Calculated properties

the In2AlPAs2 (010) surface (space group Cm) (8.3 Å thick layer) was studied in LAK, where its ionization energy equals 5.51 eV. the SnGe2N4 (010) surface (space group P2_1/m) (4.8 Å thick layer) was studied in SCAN, where its ionization energy equals 6.12 eV. In experiments on Ta2O5 (phase not stated), the electron affinity is 3.3 eV. the Ta2O5 (010) surface (space group Cmmm) (13.0 Å thick layer) was studied in HSE06@PBE, where its electron affinity (EA) equals 3.98 eV. the ordered CuIn0.5Al0.5O2 (11-20) surface (space group P-3m1) (4.7 Å thick layer) was studied in DFT-PBE, where its ionization energy equals 4.60 eV. Within WC, a neutral Rh monovacancy in RhPt2 (space group P-3m1) (+1.5% equibiaxial strain in (0001) ∥ cubic {111}, supercell size: 27 atoms, μ at the Rh-rich limit) (remark: doubtful: it includes the strain energy of another functional's geometry) is found to have an E_form of 1.87 eV. the ordered In0.2Ga0.4Al0.4As (010) surface (space group Cm) (8.2 Å thick layer) was studied in DFT-PBE, where its E_surf equals 0.57 J/m². Within revTPSS, a (110) film of ZnSe (about 10 Å thick, with O for the outermost Se) is found to have an electron affinity (EA) of 4.62 eV. Within PBE+D3(BJ), In2SeS (space group P63mc) is found to have a wavenumber of the lowest-lying optical phonon at the Brillouin zone centre (negative if imaginary) of 19.74 cm-1. Pb substituting for Sc (site 2 of 2) in CdSc2S4 (space group I-4) (1 in 10) was studied in DFT-r2SCAN, where its total spin moment per cell equals 1 Bohr magnetons and its largest on-site spin moment equals 0.126 Bohr magnetons. Within DFT-PBE, Au at the Hg position in ordered Cd0.5Hg0.5Te (space group P-4m2) (1-in-8 replacement) is found to have a unit-cell parameter a of 4.677 Å, a c lattice constant of 6.612 Å, an average bond length at the dopant site (4 nearest neighbors) of 2.750 Å and a ΔV/V (per-atom volumes) of -1.246 %. the InGa2As3 (100) surface (space group Imm2) (8.2 Å thick layer) was studied in DFT-PBEsol, where its electron affinity (EA) equals 3.97 eV. Within DFT-r2SCAN, a neutral P monovacancy in ordered InAs0.25P0.75 (space group P-43m) (32-atom simulation cell) is found to have a mean outward relaxation of the nearest neighbours around the defect of -0.252 Å and a maximum host-atom displacement Δr_max of 0.380 Å. Within DFT-r2SCAN, the CoAl3 (11-20) surface (space group R-3m) (5.6 Å thick layer) (remark: doubtful) is found to have a work function of 4.17 eV. Within DFT-PBE, the ordered AlP0.4As0.6 (11-20) surface (space group R3m) (4.0 Å thick layer) is found to have a calculated bandgap of 2.07 eV. The (100) surface of SrAuSi3 (space group I4mm) (8.8 Å film) was studied in DFT-r2SCAN, where its work function equals 3.73 eV. Within DFT (LDA), the FeB-type MnB (001) surface (6.1 Å thick layer) is found to have a net magnetization of 0.84 Bohr magnetons per atom.